First-principles data

RPBE ΔSCF on r2SCAN+rVV10 geometries predicts that a surface Mo atom (bonded to O and 10 Mo, and to N of the adsorbate; 1.0 Å below the adsorbate-free surface's top heavy atom; one of 2 alike) beside intact adsorbed ZrCp(NMe2)3 on Mo(110) with one threefold-site O atom per two top-layer Mo atoms (2×1 periodicity) (coverage 0.89 per nm²) (remark: its lab check passed, but had no case like this; at best metastable, as a reacted form is lower) has a Mo 3d5/2 core-level binding energy (CLBE, Fermi-level reference, aligned to one measured peak) of 227.98 eV and a ΔEB(Mo 3d5/2) relative to the substrate line of 0.09 eV.